First-principles data

KCu2NbSe4 in Ama2, W on Nb's site; r2SCAN+rVV10 with HSE06 band edges; (+/0) level relative to the valence band maximum 1.36 eV; (+/0) level's depth below the conduction band minimum 0.85 eV
Ni₁.₅Zn₀.₅P₂O₇ in C2/m, randomly substituted solid solution; r2SCAN+U; mean nearest-neighbour Ni–O distance 2.04 Å; mean nearest-neighbour Zn–O distance 2.03 Å
monoclinic ZrO₂, carbon-for-oxygen substitution paired with a hafnium-for-zirconium substitution; PBE0 (remark: C_O–Hf_Zr(+6) may not be converged); (6+/4+) level relative to the valence band maximum 2.88 eV
scheelite ScVO₄, silicon-for-vanadium substitution; r2SCAN with HSE06 band edges; (0/-) level relative to the valence band maximum 0.87 eV; (0/-) level's depth below the conduction band minimum 3.11 eV
Ag2CO3 in P21/m, (11-1) surface, ending in AgO over C, from the bulk band edges; hybrid DFT (HSE06); ionisation energy 5.98 eV
C₂₀H₂₂CdN₈O₆ in P1̄, (012) surface, terminated by H (out of CH) over H (out of CNH), C (out of C₂N), H (out of CH), H, N (out of O₂NH), H, C (out of CH), C, H (out of CH), H, O₂H (out of O₂NH), H, C (out of CH), CN (out of C₂N), CN (out of CNH), CO, C, NH, C (out of CH) and CdC₂H₂; r2SCAN+rVV10; surface relaxation Δz of the outer H atoms (relative to the slab center, outward positive) 0.04 Å
B12 Y1 in Fm3̄m, (111) surface, terminated by 6 B over 3 B and, on the other side, terminated by 3 B over Y; DFT (r2SCAN); mean surface excess energy per unit area 3.05 J/m²; average isotropic surface stress (positive = tensile) 0.8 N/m
InTaO4 in Pnc2, (010) surface, ending in O over O, from the bulk band edges; DFT (r2SCAN); ionisation energy 9.15 eV